Crystal	Space group	Theory	Theoretical band gap [eV]
MnInO(AsO$_{4}$)	P$\bar{1}$	r2SCAN+U+rVV10	1.32